First-principles data

Calculations on AuCu5 (Pmmn) (-1.5% uniaxial strain along [001]) with PBEsol yield an atomic volume of 12 Å³/atom.

With r2SCAN-L, we obtain for LuGa2Al2 (I4/mmm) an atomic volume of 18 Å³/atom.

With PBEsol, we obtain for TiRhAuSn (F-43m) an atomic volume of 17 Å³/atom.

With r2SCAN+D3(BJ), we obtain for HfSn4Se10 (P-3m1) (+0.5% biaxial strain in the (0001) plane) an atomic volume of 26 Å³/atom.

With r2SCAN, we obtain for RuCoNiSi6 (Imm2) an atomic volume of 13 Å³/atom.

With vdW-DF, we obtain for anti-ThCr2Si2-type La2BiO2 an atomic volume of 25 Å³/atom.

With r2SCAN, we obtain for Ti2Co2Cu2PbAl (P-4m2) an atomic volume of 14 Å³/atom.

With vdW-DF-cx, we obtain for Ti3Pt4 (I4/mmm) an atomic volume of 16 Å³/atom.